Q: What does r²SCAN+rVV10 give for a surface O atom (bonded to H and Si, and to Hf of the adsorbate; level with the adsorbate-free surface's top heavy atom) beside the adsorbed product of the step O-H* + HfCp(NMe2)3 → O-Hf(NMe2)3* + CpH on α-cristobalite SiO₂(101) surface with 4.9 single silanol groups per nm² (areal coverage of 0.61 per square nanometer) (remark: the product may have lower forms)?
A: The bond length O-H is 0.97 Å, the bond length O-Si is 1.65 Å and the bond length O-Hf (to the adsorbate) is 2.54 Å.

Q: What does r²SCAN+rVV10 give for a surface O atom (bonded to H and Al, and to Sn of the adsorbate; donating an H bond to O; 0.7 Å above the adsorbate-free surface's top heavy atom) beside intact adsorbed SnF4 on hydroxyl-covered (0001) face of alpha-Al₂O₃ bearing 15.3 bridged OH groups per square nanometre (areal coverage of 0.73 per square nanometer) (remark: at best metastable, as a reacted form is lower; a bond of the surface opens)?
A: The bond length O-H is 0.97 Å, the bond length O-Al is 1.92 Å, the bond length O-Sn (to the adsorbate) is 2.15 Å and the hydrogen-bond length from H to its acceptor (donated to O) is 2.27 Å.